Calculated properties

Task: estimate the r2SCAN meta-GGA result for calcium magnesium dioxide (CaMgO2) (R-3m).
Answer: enthalpy of formation -3.00 eV/atom

Q: What does GGA-PBE give for PaTc (Pm-3m)?
A: The enthalpy of formation is -0.14 eV/atom.

Task: estimate the r2SCAN+rVV10 result for La2ScMgSb2 (P-4m2).
Answer: enthalpy of formation -0.93 eV/atom

Q: What does r2SCAN+rVV10 give for LaMgGeSb (P4/nmm)?
A: The enthalpy of formation is -0.79 eV/atom.